{"formula": "monoclinic C14H20Br3IN2", "sg": "C2/c", "xc": "r²SCAN+rVV10 shifted to the HSE06 gap", "zero-frequency electronic refractive index": 1.80, "ε_inf": 3.25, "index of refraction at 589 nm": 1.87, "birefringence in the long-wavelength limit": 0.406, "birefringence Δn at 589 nm": 0.497, "V_d": 16}
{"formula": "monoclinic C8H20I4N2Pb", "sg": "P21/c", "xc": "r²SCAN shifted to the HSE06 gap + spin-orbit coupling", "zero-frequency electronic refractive index": 2.03, "ε_inf": 4.12, "index of refraction at 589 nm": 2.32, "birefringence in the long-wavelength limit": 0.099, "birefringence Δn at 589 nm": 0.275, "direct optical absorption onset E_onset at 1 μm⁻¹ [eV]": 1.80}
{"formula": "orthorhombic BaVF5", "sg": "P212121", "xc": "r²SCAN+U shifted to the HSE06 gap", "zero-frequency electronic refractive index": 1.55, "ε_inf": 2.41, "index of refraction at 589 nm": 1.56, "birefringence in the long-wavelength limit": 0.031, "birefringence Δn at 589 nm": 0.033, "V_d": 75}
{"formula": "monoclinic Cs3Rb4AgF8", "sg": "C2/m", "xc": "r²SCAN shifted to the HSE06 gap", "zero-frequency electronic refractive index": 1.50, "ε_inf": 2.25, "index of refraction at 589 nm": 1.51, "birefringence in the long-wavelength limit": 0.002, "birefringence Δn at 589 nm": 0.002, "V_d": 73}
{"formula": "tetragonal Mn2GaO4", "sg": "P4122", "xc": "r²SCAN+U shifted to the HSE06 gap", "zero-frequency electronic refractive index": 2.04, "ε_inf": 4.15, "index of refraction at 589 nm": 2.11, "birefringence in the long-wavelength limit": 0.175, "birefringence Δn at 589 nm": 0.215, "V_d": 15}
{"formula": "triclinic C12H15Cl2NO4", "sg": "P-1", "xc": "r²SCAN+rVV10 shifted to the HSE06 gap", "zero-frequency electronic refractive index": 1.71, "ε_inf": 2.93, "index of refraction at 589 nm": 1.74, "birefringence in the long-wavelength limit": 0.246, "birefringence Δn at 589 nm": 0.274, "V_d": 31}
{"formula": "monoclinic NbWO5", "sg": "C2/c", "xc": "r²SCAN+U shifted to the HSE06 gap", "zero-frequency electronic refractive index": 2.57, "ε_inf": 6.60, "index of refraction at 589 nm": 2.81, "birefringence in the long-wavelength limit": 0.466, "birefringence Δn at 589 nm": 0.613, "direct optical absorption onset E_onset at 1 μm⁻¹ [eV]": 2.39}
{"formula": "HfZr2S6", "sg": "C2/m", "xc": "r²SCAN+rVV10 shifted to the HSE06 gap", "zero-frequency electronic refractive index": 2.84, "ε_inf": 8.05, "index of refraction at 589 nm": 3.30, "birefringence in the long-wavelength limit": 0.390, "birefringence Δn at 589 nm": 0.557, "direct optical absorption onset E_onset at 1 μm⁻¹ [eV]": 2.35}
{"formula": "orthorhombic Na2MgSe2", "sg": "Ibam", "xc": "r²SCAN+rVV10 shifted to the HSE06 gap", "zero-frequency electronic refractive index": 2.04, "ε_inf": 4.15, "index of refraction at 589 nm": 2.13, "birefringence in the long-wavelength limit": 0.058, "birefringence Δn at 589 nm": 0.072, "V_d": 14}
{"formula": "cubic MnHfF6", "sg": "Fm-3m", "xc": "r²SCAN+U shifted to the HSE06 gap", "zero-frequency electronic refractive index": 1.42, "ε_inf": 2.02, "index of refraction at 589 nm": 1.43, "V_d": 74, "direct optical absorption onset E_onset at 1 μm⁻¹ [eV]": 6.59, "calculated onset energy in excess of the band gap E_g [eV]": 0.40}
{"formula": "hexagonal BaBr2", "sg": "P-62m", "xc": "r²SCAN+rVV10 shifted to the HSE06 gap", "zero-frequency electronic refractive index": 1.88, "ε_inf": 3.54, "index of refraction at 589 nm": 1.92, "birefringence in the long-wavelength limit": 0.020, "birefringence Δn at 589 nm": 0.022, "V_d": 34, "experiment": "BaBr2 (Pnma): refractive index = 1.793 (at 589 nm)"}
{"formula": "triclinic C12H9CdN3O4", "sg": "P-1", "xc": "r²SCAN+rVV10 shifted to the HSE06 gap", "zero-frequency electronic refractive index": 1.79, "ε_inf": 3.21, "index of refraction at 589 nm": 1.84, "birefringence in the long-wavelength limit": 0.335, "birefringence Δn at 589 nm": 0.392, "V_d": 22}